Computed values

According to r2SCAN, a neutral Ni vacancy (4-fold site) in La2Ni3AgSi4 (space group P-4m2) (30-atom cell) has a mean outward relaxation of the nearest neighbours around the defect of 0.216 Å and a maximum host-atom displacement Δr$_{max}$ of 0.231 Å.
According to r2SCAN, a neutral N-on-C antisite (N$_{C}$) (site 2 of 2) in Ti$_8$C$_3$N$_5$ (space group P$\bar{1}$) (32-atom cell) has a mean outward relaxation of the nearest neighbours around the defect of 0.008 Å and a maximum host-atom displacement Δr$_{max}$ of 0.016 Å.